According to derived from a calculation of effective masses (r²SCAN on HSE06+D3's structure, without spin-orbit coupling), tungsten disulfide (WS$_{2}$) in P6$_{3}$/mmc has a mean electron mass within the layers in r2SCAN of 0.51 mₑ.